{"compound": "LiBrF₆", "space_group": "R3̄", "method": "DFT (PBE)", "remark": "doubtful", "hole mass (harmonic mean over directions) [m_e]": 6.457}
{"compound": "NiHfSi", "space_group": "F4̄3m", "system": "+2.25% uniaxial strain along [001]", "method": "SCAN", "remark": "without LO-TO splitting", "highest zone-center phonon [cm-1]": 312}
{"compound": "GeTaCSn", "space_group": "P3m1", "method": "DFT-LDA", "density of states within about 0.2 eV of the Fermi level [states/eV per atom]": 0.510, "mean Fermi velocity [10⁵ m/s]": 4.374}
{"compound": "BiAuAgK₄Sb", "space_group": "Cm", "method": "SevenNet-0 (machine-learned potential)", "formation energy [eV/atom]": -0.44}
{"compound": "rutile WO2", "space_group": "P42/mnm", "system": "+2.4% biaxial strain in the (001) plane", "method": "DFT (PBEsol)", "remark": "doubtful", "density of states within about 0.2 eV of the Fermi level [states/eV per atom]": 0.230, "energy relative to the unstrained cell [meV/atom]": 26.33}
{"compound": "LaPd2", "space_group": "P6/mmm", "method": "MACE-MPA-0 (machine-learned potential)", "volume [Å³/atom]": 22.7}
{"compound": "BiAgK₂Sb₂", "space_group": "P4̄m2", "method": "RPBE", "remark": "without LO-TO splitting", "highest zone-center phonon [cm-1]": 117}
{"compound": "rock-salt HfB", "space_group": "Fm-3m", "method": "revPBE", "density of states within about 0.2 eV of the Fermi level [states/eV per atom]": 0.563, "mean Fermi velocity [10⁵ m/s]": 6.706}
{"compound": "simple cubic Ge", "space_group": "Pm-3m", "method": "PET-MAD-S 1.6 (machine-learned potential)", "shear modulus (Hill average) [GPa]": 37.67, "Young's modulus (Hill average) [GPa]": 96.12, "elastic constant C11 [GPa]": 164.0, "elastic constant C12 [GPa]": 25.19, "elastic constant C44 [GPa]": 24.39, "experiment": "Ge (Fd-3m): shear modulus 56.4 GPa (treated as isotropic solid), Young's modulus 132 GPa"}
{"compound": "ordered Cd₀.₈₇₅Hg₀.₁₂₅Se", "space_group": "Cm", "method": "DFT-LDA", "remark": "doubtful: it includes the strain energy of another functional's geometry", "formation energy [eV/atom]": -0.49}
{"compound": "ZrGe₂SiO₈", "space_group": "Amm2", "method": "SevenNet-l3i5 (machine-learned potential)", "formation energy [eV/atom]": -2.14}
{"compound": "TiSrO₃", "space_group": "R3m", "method": "WC", "remark": "doubtful", "hole mass (harmonic mean over directions) [m_e]": 1.132}